Pt₄Pd₃ (Immm); DFT (r2SCAN); d ln μ/d ln V of the magnetic moment μ: 5.42; B: 225 GPa
NiCu₂SiS₄ (Fmm2); DFT (r2SCAN); free-carrier plasma frequency: 0.75 eV; rms band velocity at the Fermi level: 1.47 ×10⁵ m/s; ρλ: 154 ×10⁻¹⁶ Ω m²; plasma frequency along the direction where it is lowest: 0.62 eV; ħω_p (max): 0.96 eV; ρ0λ along the best axis: 127 ×10⁻¹⁶ Ω m²
Y₂AsTe (P6₃/mmc); r2SCAN+rVV10; average volume per atom: 26.7 A^3/atom
Bi₃Zn₂Sr₂ (Cmcm); r2SCAN+rVV10; average Bader charge of Sr: 1.37 e; average Bader charge of Zn: 0.01 e; average Bader charge of Bi: -0.92 e
RbNaOsCl6 (C2); r2SCAN+rVV10 shifted to the HSE06 gap; refractive index n at 25° from [100] (λ = 589 nm): 1.85; b-axis refractive index at 589 nm: 1.90; refractive index n for 589 nm light polarised at 26° to the c axis: 1.93
ZrNp₂Rb₂S₆ (C2/m); r2SCAN+rVV10; effective DOS Nv (T = 300 K): 3.5e+19 cm^-3; energy separation to the next valence band of the same spin: 0.00 eV; depth of the opposite-spin valence-band top below the VBM: 2.06 eV
SnHfFe₂ (Fm3̄m); DFT (r2SCAN); interband imaginary permittivity ε″ at 3 eV: 16; interband imaginary permittivity ε″ at 5 eV: 11
Mn₂Pb₂O₅ (Pnma); r2SCAN+U; mean Bader atomic volume of lead: 20.8 Å3; mean Bader atomic volume of manganese: 8.3 Å3; mean Bader atomic volume of oxygen: 12.5 Å3
Pd₃Te (Fm3̄m); DFT (r2SCAN); mean Bader atomic volume of palladium: 15.9 Å3; mean Bader atomic volume of tellurium: 19.4 Å3
FeRhAl2 (P4/mmm); DFT (r2SCAN); average volume per atom: 12.9 A^3/atom
PtNiLa₂ (Amm2); DFT (r2SCAN); average Bader charge of La: 1.34 e; average Bader charge of Ni: -1.03 e; average Bader charge of Pt: -1.64 e
RuCo₃Tl₂F₁₂ (C2/m); r2SCAN+U; Weiss temperature θW: -25 K
NiSi₃P₄ (I4̄2m); r2SCAN + SOC; SOC-induced valence-band spin splitting: 0.00 meV; conduction-band spin splitting: 2 meV; conduction-band spin-splitting coefficient α: 0.16 eV Å
Ag₂Mg₉Ba (I4₁/amd); DFT (r2SCAN); interband imaginary permittivity ε″ at 0.5 eV: 103; interband imaginary permittivity ε″ at 0.75 eV: 70; interband imaginary permittivity ε″ at 1 eV: 51; interband imaginary permittivity ε″ at 1.25 eV: 36; interband imaginary permittivity ε″ at 1.5 eV: 31; interband imaginary permittivity ε″ at 2 eV: 18
AlRu₂Sc (P4/mmm); DFT (r2SCAN); 3d orbital population per Sc atom (occupied states): 1.8; centre of gravity of the occupied Sc 3d states with respect to the Fermi energy: -2.17 eV; 4d orbital population per Ru atom (occupied states): 7.5; centre of gravity of the occupied Ru 4d states with respect to the Fermi energy: -1.84 eV; 3p orbital population per Al atom (occupied states): 2.1; centre of gravity of the occupied Al 3p states with respect to the Fermi energy: -2.87 eV
Fe6Ge5 (C2/m); DFT (r2SCAN); Fe 3d partial density of states at the Fermi level per eV per Fe atom: 0.56; Ge 4s partial density of states at the Fermi level per eV per Ge atom: 0.052; Ge 4p partial density of states at the Fermi level per eV per Ge atom: 0.15
FeAsP (P21/c); DFT (r2SCAN); conduction-band density-of-states effective mass: 2.4 m_0; effective conduction band density of states (300 K): 9.2e+19 cm^-3; energy offset of the second conduction band from the first: 0.31 eV; hole effective mass: 2.1 m_0; density of states effective mass of holes: 6.0 m_0; effective DOS Nv (T = 300 K): 3.7e+20 cm^-3
PbHSe (P2₁/c); r2SCAN+rVV10; 6s orbital population per Pb atom (occupied states): 1.9; DOS-weighted average of E − E_VBM over occupied Pb 6s states: -7.22 eV; 6p orbital population per Pb atom (occupied states): 1.6; 1s orbital population per H atom (occupied states): 1.0; DOS-weighted average of E − E_VBM over occupied H 1s states: -6.31 eV; 4p orbital population per Se atom (occupied states): 4.6
RhKRb₂Cl₆ (P3̄m1); hybrid DFT (HSE06); calculated bandgap energy: 3.51 eV
Ag₃LiRb₂F₁₂ (R3̄); hybrid DFT (HSE06); calculated minimum direct band gap: 3.71 eV; calculated band-gap energy (incl. SOC): 3.65 eV
ErTc2 (P63/mmc); DFT (r2SCAN) (remark: metallic, and in good metals electrons carry most of the heat); bulk modulus divided by modulus of rigidity: 14.7; speed of longitudinal sound waves: 4.22 km/s; transverse sound velocity: 1.05 km/s; average elastic wave velocity vm: 1.20 km/s; Debye temperature: 137 K; lower limit of lattice thermal conductivity: 0.51 W/(m K)
NbRh (Pmma); DFT (r2SCAN); elastic constant C44: 38.7 GPa; elastic constant C55: 59.7 GPa; elastic constant C66: 62.0 GPa
SnCaTeO₆ (P3̄1c); DFT (r2SCAN); 5s orbital population per Sn atom (occupied states): 0.7; DOS-weighted average of E − E_VBM over occupied Sn 5s states: -5.94 eV; 5p orbital population per Sn atom (occupied states): 0.9; DOS-weighted average of E − E_VBM over occupied Sn 5p states: -3.48 eV; 5s orbital population per Te atom (occupied states): 0.7; DOS-weighted average of E − E_VBM over occupied Te 5s states: -8.95 eV
Mg₂Ca₂Sr (P2₁/m); DFT (r2SCAN); elastic constant C46: 0.0 GPa